Q: What does transition-state theory on HSE06-D3(BJ)//r2SCAN+rVV10 give for the reaction O-H* + O-Co(C5H5)* → (O)2Co* + CpH (later ligand exchange; following O-H* + CoCp2 → O-Co(C5H5)* + CpH; the grafted Co is bonded to one O and one OH of the surface) on amorphous SiO₂ with 4.1 OH/nm² (1.45 nm² surface cell) (remark: r2SCAN+rVV10 missed its lab check on barriers; a spin crossing wasn't calculated; one patch of a glass that a learned potential made; the products lie above the transition state)?
A: The base-10 logarithm of the barrier-crossing rate constant in s⁻¹ at 100 °C is 4.6, the base-10 logarithm of the barrier-crossing rate constant in s⁻¹ at 200 °C is 6.4, the base-10 logarithm of the barrier-crossing rate constant in s⁻¹ at 300 °C is 7.6 and the base-10 logarithm of the barrier-crossing rate constant in s⁻¹ at 400 °C is 8.4.